First-principles data

With MACE-MPA-0 (machine-learned potential), we obtain for Zr5Fe4Co intermetallic (P4/mmm, tetragonal) a shear modulus (VRH average) of 50.09 GPa, a Hill-averaged Young's modulus of 133.1 GPa, an elastic constant C11 of 232.0 GPa, an elastic constant C12 of 81.08 GPa, an elastic constant C13 of 79.10 GPa and an elastic constant C33 of 219.6 GPa.
Calculations on BaAgI3 (C2/m) with DFT (r2SCAN) yield a harmonic average of the effective mass of holes over crystal directions of 0.700 m₀.